First-principles data

Task: estimate the HSE06 result for Si_i in Al3YN4 (space group No. 8) (an ordered alloy) (remark: the guest may have taken a host atom's site; this charge state isn't settled).
Answer: dNN(Si–N) at q = +4 1.71 Å and dNN(Si–N) at q = +3 1.70 Å

Q: What does DD-RSH-CAM give for Si_Ta in anosovite-type tritantalum pentanitride (on the 8f site with 6 N neighbours at a mean 2.09 Å)?
A: The dNN(Si–N) at q = +3 is 1.76 Å, the silicon displacement from the lattice site in the +3 charge state is 0.63 Å, the dNN(Si–N) at q = -1 is 1.74 Å and the silicon displacement from the lattice site in the -1 charge state is 0.22 Å.

Q: What does HSE06 give for Si on Ga's site in wurtzite GaN (space group P63mc)?
A: The dNN(Si–N) at q = +1 is 1.79 Å and the silicon displacement from the lattice site in the +1 charge state is 0.00 Å.